{"compound": "amorphous oxide with a metal composition of In:Ga:Zn = 1:4:1", "system": "O atom (bonded to 1 In and 2 Ga; 2.73 Å from the defect) at an O vacancy with one H 3.1 Å away (charge -1; as H on metal; the missing O was bonded to 3 Ga; the metals nearest to the vacant site are Ga at 1.6 Å, Ga at 2.3 Å, Ga at 2.6 Å, Ga at 3.0 Å and Zn at 3.2 Å)", "method": "LAK on r²SCAN geometries", "remark": "such values missed their lab check; a learned potential made the glass; it may ionize in a larger cell; metals trap two of the electrons, and in HSE06 such forms are almost never as stable as charge +1; includes a lasting rearrangement of the glass", "electric quadrupole coupling constant C_Q of the O-17 nucleus [MHz]": 4.21}
{"compound": "amorphous In-Zn-O with In:Zn = 1:1", "system": "O atom (bonded to 1 In and 3 Zn; to 1 In and 2 Zn without the defect; 3.36 Å from the defect) at an O vacancy with one H 3.6 Å away (charge -1; as H on metal; the missing O was bonded to 1 In and 3 Zn; the metals nearest to the vacant site are In at 2.0 Å, Zn at 2.1 Å, In at 2.4 Å, In at 2.6 Å and Zn at 3.1 Å)", "method": "HSE06 on r²SCAN geometries", "remark": "such values missed their lab check; a learned potential made the glass; it may ionize in a larger cell; metals trap two of the electrons, and in HSE06 such forms are almost never as stable as charge +1; the sign means little, as η is near 1", "electric quadrupole coupling constant C_Q of the O-17 nucleus [MHz]": 3.00}
{"compound": "amorphous oxide with a metal composition of In:Ga:Zn = 3:1:2", "system": "O atom (bonded to 1 In, 1 Ga and 1 Zn; 3.48 Å from the defect) at an O vacancy holding one H (charge -1; as H on metal; the missing O was bonded to 3 In; nearest metals In at 1.9 Å, In at 2.2 Å, In at 2.2 Å, Zn at 3.5 Å and Zn at 3.5 Å)", "method": "r²SCAN", "remark": "such values missed their lab check; a learned potential made the glass; it may ionize in a larger cell; metals trap two of the electrons, and in HSE06 such forms are almost never as stable as charge +1; includes a lasting rearrangement of the glass", "electric quadrupole coupling constant C_Q of the O-17 nucleus [MHz]": 5.29, "asymmetry η_Q of the quadrupole coupling tensor": 0.60}
{"compound": "amorphous oxide with a metal composition of In:Ga:Zn = 2:3:1", "system": "O atom (bonded to 2 Ga and 1 Zn at 1.86 to 1.95 Å), defect-free quenched configuration #7", "method": "r²SCAN", "remark": "such values missed their lab check; a learned potential made the glass", "electric quadrupole coupling constant C_Q of the O-17 nucleus [MHz]": 5.07, "asymmetry η_Q of the quadrupole coupling tensor": 0.28}
{"compound": "amorphous In-Ga-Zn oxide (In:Ga:Zn = 1:2:1)", "system": "O atom (bonded to 1 In and 2 Ga; 2.86 Å from the defect) at an O vacancy holding two H (charge 0; as two H on metals; the missing O was bonded to 2 Ga and 1 Zn; nearest metals Zn at 1.7 Å, Ga at 1.9 Å, Ga at 2.1 Å, Ga at 3.1 Å and Zn at 3.3 Å)", "method": "HSE06 on r²SCAN geometries", "remark": "such values missed their lab check; a learned potential made the glass", "electric quadrupole coupling constant C_Q of the O-17 nucleus [MHz]": 5.70}
{"compound": "amorphous Ga-Zn oxide (Ga:Zn = 1:1)", "system": "O atom (bonded to 2 Ga and 1 Zn; 2.83 Å from the defect) at an O vacancy holding one H (charge +1; as H on metal; the missing O was bonded to 2 Ga and 1 Zn; nearest metals Ga at 1.8 Å, Zn at 2.0 Å, Ga at 2.8 Å, Ga at 3.5 Å and Ga at 3.6 Å)", "method": "r²SCAN", "remark": "such values missed their lab check; a learned potential made the glass", "electric quadrupole coupling constant C_Q of the O-17 nucleus [MHz]": 5.09, "asymmetry η_Q of the quadrupole coupling tensor": 0.61}
{"compound": "amorphous In-Zn-O with In:Zn = 2:1", "system": "O atom (of a hydroxyl; neighbours Zn at 1.98 Å (which has 5 O), Zn at 2.19 Å (5 O), In at 2.28 Å (4 O); H at 0.976 Å; 0.98 Å from the defect) at interstitial H (charge -1; as a hydroxyl; nearest metals Zn at 2.5 Å, Zn at 2.7 Å, In at 2.7 Å, In at 3.0 Å and In at 3.0 Å)", "method": "LAK on r²SCAN geometries", "remark": "such values missed their lab check; a learned potential made the glass; the structure isn't a minimum in HSE06; it may ionize in a larger cell; metals trap two of the electrons, and in HSE06 such forms are almost never as stable as charge +1; includes a lasting rearrangement of the glass", "electric quadrupole coupling constant C_Q of the O-17 nucleus [MHz]": -5.98, "asymmetry η_Q of the quadrupole coupling tensor": 0.17}
{"compound": "amorphous In-Zn-O with In:Zn = 5:1", "system": "O atom (bonded to 1 In and 3 Zn; 2.61 Å from the defect) at an O vacancy holding one H (charge -1; as H on metal; the missing O was bonded to 3 In; nearest metals In at 1.9 Å, In at 2.0 Å, In at 3.4 Å, In at 3.5 Å and Zn at 3.5 Å)", "method": "r²SCAN", "remark": "such values missed their lab check; a learned potential made the glass; it may ionize in a larger cell; metals trap two of the electrons, and in HSE06 such forms are almost never as stable as charge +1", "electric quadrupole coupling constant C_Q of the O-17 nucleus [MHz]": -2.59, "asymmetry η_Q of the quadrupole coupling tensor": 0.76}
{"compound": "amorphous In-Ga-Zn oxide (In:Ga:Zn = 4:1:1)", "system": "O atom (bonded to 2 In and 1 Ga; to 3 In and 1 Ga without the defect; 2.66 Å from the defect) at an O vacancy with one H 3.6 Å away (charge -1; as H on metal; the missing O was bonded to 2 In, 1 Ga and 1 Zn; the metals nearest to the vacant site are Zn at 1.8 Å, In at 1.8 Å, Zn at 2.5 Å, In at 2.7 Å and In at 3.5 Å)", "method": "HSE06 on r²SCAN geometries", "remark": "such values missed their lab check; a learned potential made the glass; it may ionize in a larger cell; metals trap two of the electrons, and in HSE06 such forms are almost never as stable as charge +1", "electric quadrupole coupling constant C_Q of the O-17 nucleus [MHz]": 3.84}
{"compound": "amorphous oxide with a metal composition of In:Ga:Zn = 5:1:6", "system": "O atom (of a hydroxyl; neighbours In at 2.14 Å (which has 5 O), In at 2.18 Å (6 O), In at 2.59 Å (6 O); H at 1.003 Å; 1.0 Å from the defect) at interstitial H (charge -1; as a hydroxyl; nearest metals In at 2.6 Å, In at 2.6 Å, In at 2.6 Å, Ga at 2.7 Å and Zn at 2.9 Å)", "method": "r²SCAN", "remark": "such values missed their lab check; a learned potential made the glass; it may ionize in a larger cell; metals trap two of the electrons, and in HSE06 such forms are almost never as stable as charge +1; includes a lasting rearrangement of the glass; the sign means little, as η is near 1", "electric quadrupole coupling constant C_Q of the O-17 nucleus [MHz]": -3.75, "asymmetry η_Q of the quadrupole coupling tensor": 0.91}
{"compound": "amorphous oxide with a metal composition of In:Ga:Zn = 1:3:6", "system": "O atom (bonded to 2 Ga and 1 Zn; 2.75 Å from the defect) at an O vacancy holding one H (charge -1; as H on metal; the missing O was bonded to 1 Ga and 3 Zn; nearest metals Zn at 1.5 Å, Ga at 1.7 Å, Zn at 2.0 Å, Zn at 2.3 Å and Ga at 3.4 Å)", "method": "HSE06 on r²SCAN geometries", "remark": "such values missed their lab check; a learned potential made the glass; metals trap two of the electrons, and in HSE06 such forms are almost never as stable as charge +1", "electric quadrupole coupling constant C_Q of the O-17 nucleus [MHz]": 5.99}
{"compound": "amorphous In-Ga-Zn oxide (In:Ga:Zn = 1:1:4)", "system": "O atom (bonded to 1 Ga and 3 Zn; 3.60 Å from the defect) at interstitial H (charge +1; as a hydroxyl; nearest metals Zn at 2.4 Å, Ga at 2.4 Å, Zn at 2.6 Å, In at 2.7 Å and Ga at 3.3 Å)", "method": "r²SCAN", "remark": "such values missed their lab check; a learned potential made the glass; includes a lasting rearrangement of the glass; the sign means little, as η is near 1", "electric quadrupole coupling constant C_Q of the O-17 nucleus [MHz]": 3.44, "asymmetry η_Q of the quadrupole coupling tensor": 0.90}
{"compound": "amorphous oxide with a metal composition of In:Ga:Zn = 3:2:1", "system": "O atom (bonded to 1 In and 2 Ga; 3.54 Å from the defect) at interstitial H (charge -1; as a hydroxyl; nearest metals Ga at 2.3 Å, Zn at 2.6 Å, In at 2.7 Å, Ga at 2.7 Å and Ga at 3.0 Å)", "method": "LAK on r²SCAN geometries", "remark": "such values missed their lab check; a learned potential made the glass; it may ionize in a larger cell; metals trap two of the electrons, and in HSE06 such forms are almost never as stable as charge +1", "electric quadrupole coupling constant C_Q of the O-17 nucleus [MHz]": 4.91}
{"compound": "amorphous oxide with a metal composition of In:Ga:Zn = 3:1:1", "system": "O atom (bonded to 2 In and 1 Ga; 2.94 Å from the defect) at an O vacancy holding one H (charge +1; as H on metal; the missing O was bonded to 3 In and 1 Zn; nearest metals In at 2.1 Å, In at 2.2 Å, Zn at 2.6 Å, In at 2.7 Å and Zn at 2.9 Å)", "method": "HSE06 on r²SCAN geometries", "remark": "such values missed their lab check; a learned potential made the glass; the sign means little, as η is near 1", "electric quadrupole coupling constant C_Q of the O-17 nucleus [MHz]": -3.83}
{"compound": "amorphous In-Ga oxide (In:Ga = 1:2)", "system": "O atom (bonded to 1 In and 2 Ga; 3.32 Å from the defect) at an O vacancy with one H 2.3 Å away (charge -1; as H on metal; the missing O was bonded to 1 In and 3 Ga; the metals nearest to the vacant site are Ga at 1.6 Å, Ga at 1.7 Å, Ga at 2.3 Å, In at 2.7 Å and Ga at 3.3 Å)", "method": "LAK on r²SCAN geometries", "remark": "such values missed their lab check; a learned potential made the glass; metals trap two of the electrons, and in HSE06 such forms are almost never as stable as charge +1", "electric quadrupole coupling constant C_Q of the O-17 nucleus [MHz]": 5.42}
{"compound": "amorphous In-Ga-O with In:Ga = 3:1", "system": "O atom (bonded to 2 In and 1 Ga; 2.86 Å from the defect) at an O vacancy (charge +2; the missing O was bonded to 2 In and 1 Ga; nearest metals Ga at 2.3 Å, In at 2.5 Å, In at 2.5 Å, Ga at 2.6 Å and In at 2.9 Å)", "method": "LAK on r²SCAN geometries", "remark": "such values missed their lab check; a learned potential made the glass", "electric quadrupole coupling constant C_Q of the O-17 nucleus [MHz]": 4.31}
{"compound": "amorphous In-Ga oxide (In:Ga = 1:1)", "system": "O atom (bonded to 1 In and 2 Ga at 1.81 to 2.14 Å), defect-free, quenched sample 6", "method": "r²SCAN", "remark": "such values missed their lab check; a learned potential made the glass; the sign means little, as η is near 1", "electric quadrupole coupling constant C_Q of the O-17 nucleus [MHz]": 4.59, "asymmetry η_Q of the quadrupole coupling tensor": 0.95}
{"compound": "amorphous Ga-Zn oxide (Ga:Zn = 5:1)", "system": "O atom (bonded to 3 Ga and 1 Zn at 1.90 to 2.13 Å), defect-free, quenched sample 7", "method": "r²SCAN", "remark": "such values missed their lab check; a learned potential made the glass; the sign means little, as η is near 1", "electric quadrupole coupling constant C_Q of the O-17 nucleus [MHz]": -2.27, "asymmetry η_Q of the quadrupole coupling tensor": 0.97}
{"compound": "amorphous oxide with a metal composition of In:Ga:Zn = 2:1:3", "system": "O atom (bonded to 2 In and 1 Ga; 3.62 Å from the defect) at interstitial H (charge +1; as a hydroxyl; nearest metals Ga at 2.5 Å, In at 2.5 Å, Ga at 2.8 Å, Zn at 2.9 Å and In at 2.9 Å)", "method": "HSE06 on r²SCAN geometries", "remark": "such values missed their lab check; a learned potential made the glass", "electric quadrupole coupling constant C_Q of the O-17 nucleus [MHz]": 5.82}
{"compound": "amorphous Ga-Zn oxide (Ga:Zn = 2:1)", "system": "O atom (bonded to 2 Ga and 1 Zn at 1.82 to 2.05 Å), defect-free, quenched sample 8", "method": "HSE06 on r²SCAN geometries", "remark": "such values missed their lab check; a learned potential made the glass; the sign means little, as η is near 1", "electric quadrupole coupling constant C_Q of the O-17 nucleus [MHz]": 5.08}
{"compound": "amorphous Ga-Zn-O with Ga:Zn = 1:5", "system": "O atom (bonded to 4 Zn; 2.92 Å from the defect) (the higher in coupling of 2 such) at an O vacancy holding one H (charge +1; as H on metal; the missing O was bonded to 5 Zn; nearest metals Zn at 1.9 Å, Zn at 2.3 Å, Zn at 2.3 Å, Zn at 2.4 Å and Zn at 2.7 Å)", "method": "HSE06 on r²SCAN geometries", "remark": "such values missed their lab check; a learned potential made the glass", "electric quadrupole coupling constant C_Q of the O-17 nucleus [MHz]": -3.09}
{"compound": "amorphous In-Ga oxide (In:Ga = 2:1)", "system": "O atom (bonded to 3 In at 2.03 to 2.11 Å) (the lower in coupling of 2 such), defect-free, quenched sample 7", "method": "HSE06 on r²SCAN geometries", "remark": "such values missed their lab check; a learned potential made the glass", "electric quadrupole coupling constant C_Q of the O-17 nucleus [MHz]": 4.52}
{"compound": "amorphous oxide with a metal composition of In:Ga:Zn = 1:1:2", "system": "O atom (bonded to 1 In, 1 Ga and 2 Zn; 3.07 Å from the defect) at an O vacancy holding two H (charge +2; as one H on metal and a hydroxyl; the missing O was bonded to 2 In and 2 Zn; nearest metals Zn at 1.9 Å, In at 2.2 Å, In at 2.5 Å, Zn at 2.6 Å and Ga at 3.3 Å)", "method": "r²SCAN", "remark": "such values missed their lab check; a learned potential made the glass", "electric quadrupole coupling constant C_Q of the O-17 nucleus [MHz]": -2.03, "asymmetry η_Q of the quadrupole coupling tensor": 0.63}
{"compound": "amorphous In-Zn-O with In:Zn = 1:5", "system": "O atom (bonded to 1 In and 3 Zn; 2.85 Å from the defect) at an O vacancy holding two H (charge 0; as two H on metals; the missing O was bonded to 4 Zn; nearest metals Zn at 1.7 Å, Zn at 2.0 Å, Zn at 2.1 Å, Zn at 2.6 Å and In at 3.1 Å)", "method": "HSE06 on r²SCAN geometries", "remark": "such values missed their lab check; a learned potential made the glass", "electric quadrupole coupling constant C_Q of the O-17 nucleus [MHz]": 2.07}
{"compound": "amorphous In-Zn-O with In:Zn = 1:3", "system": "O atom (bonded to 1 In and 3 Zn; 3.95 Å from the defect) at interstitial H (charge -1; as a hydroxyl; nearest metals Zn at 2.3 Å, Zn at 2.5 Å, Zn at 2.7 Å, In at 2.7 Å and In at 2.7 Å)", "method": "HSE06 on r²SCAN geometries", "remark": "such values missed their lab check; a learned potential made the glass; it may ionize in a larger cell; metals trap two of the electrons, and in HSE06 such forms are almost never as stable as charge +1", "electric quadrupole coupling constant C_Q of the O-17 nucleus [MHz]": 2.30}
{"compound": "amorphous Ga-Zn oxide (Ga:Zn = 1:2)", "system": "O atom (bonded to 1 Ga and 3 Zn; 2.26 Å from the defect) at an O vacancy (charge +2; the missing O was bonded to 1 Ga and 2 Zn; nearest metals Zn at 1.7 Å, Ga at 2.6 Å, Zn at 3.1 Å, Zn at 3.2 Å and Ga at 3.3 Å)", "method": "HSE06 on r²SCAN geometries", "remark": "such values missed their lab check; a learned potential made the glass; the sign means little, as η is near 1", "electric quadrupole coupling constant C_Q of the O-17 nucleus [MHz]": 1.19}
{"compound": "amorphous oxide with a metal composition of In:Ga:Zn = 2:1:2", "system": "O atom (neighbours Ga at 1.82 Å (which has 4 O), Zn at 2.02 Å (3 O), In at 2.31 Å (6 O), In at 2.42 Å (6 O); 3.15 Å from the defect) at an O vacancy holding one H (charge +1; as H on metal; the missing O was bonded to 3 In and 1 Zn; nearest metals In at 1.8 Å, Zn at 2.0 Å, In at 2.2 Å, Ga at 3.5 Å and Zn at 3.7 Å)", "method": "HSE06 on r²SCAN geometries", "remark": "such values missed their lab check; a learned potential made the glass; includes a lasting rearrangement of the glass", "electric quadrupole coupling constant C_Q of the O-17 nucleus [MHz]": -2.84, "asymmetry η_Q of the quadrupole coupling tensor": 0.86}
{"compound": "amorphous oxide with a metal composition of In:Ga:Zn = 5:1:3", "system": "O atom (bonded to 2 In and 2 Zn at 1.92 to 2.18 Å), defect-free quenched configuration #5", "method": "HSE06 on r²SCAN geometries", "remark": "such values missed their lab check; a learned potential made the glass", "electric quadrupole coupling constant C_Q of the O-17 nucleus [MHz]": -0.98}
{"compound": "amorphous oxide with a metal composition of In:Ga:Zn = 10:1:1", "system": "O atom (neighbours Ga at 1.88 Å (which has 4 O), In at 2.17 Å (5 O), Zn at 2.25 Å (4 O), In at 2.33 Å (6 O); 2.38 Å from the defect) at an O vacancy holding one H (charge +1; as H on metal; the missing O was bonded to 2 Ga and 1 Zn; nearest metals Ga at 1.8 Å, Zn at 1.9 Å, Ga at 2.8 Å, Ga at 3.2 Å and In at 3.5 Å)", "method": "LAK on r²SCAN geometries", "remark": "such values missed their lab check; a learned potential made the glass", "electric quadrupole coupling constant C_Q of the O-17 nucleus [MHz]": 1.98, "asymmetry η_Q of the quadrupole coupling tensor": 0.78}
{"compound": "amorphous In-Ga-O with In:Ga = 1:5", "system": "O atom (bonded to 2 In and 2 Ga; to 1 In and 2 Ga without the defect; 1.89 Å from the defect) at an O vacancy (charge +2; the missing O was bonded to 1 In and 2 Ga; nearest metals In at 1.9 Å, Ga at 2.0 Å, Ga at 2.6 Å, Ga at 2.7 Å and In at 3.3 Å)", "method": "LAK on r²SCAN geometries", "remark": "such values missed their lab check; a learned potential made the glass; includes a lasting rearrangement of the glass", "electric quadrupole coupling constant C_Q of the O-17 nucleus [MHz]": 2.95}
{"compound": "a-InGaZnO4 at a low density of 4.75 g/cm³", "system": "O atom (bonded to 2 In and 1 Ga; 3.37 Å from the defect) at an O vacancy (charge +2; the missing O was bonded to 2 In and 1 Ga; nearest metals Ga at 2.1 Å, In at 2.3 Å, In at 3.2 Å, In at 3.2 Å and Zn at 4.0 Å)", "method": "HSE06 on r²SCAN geometries", "remark": "such values missed their lab check; a learned potential made the glass; includes a lasting rearrangement of the glass", "electric quadrupole coupling constant C_Q of the O-17 nucleus [MHz]": 4.81}
{"compound": "amorphous In-Zn-O with In:Zn = 1:2", "system": "O atom (bonded to 2 In and 2 Zn at 1.94 to 2.24 Å), defect-free quenched configuration #5", "method": "HSE06 on r²SCAN geometries", "remark": "such values missed their lab check; a learned potential made the glass", "electric quadrupole coupling constant C_Q of the O-17 nucleus [MHz]": 1.73}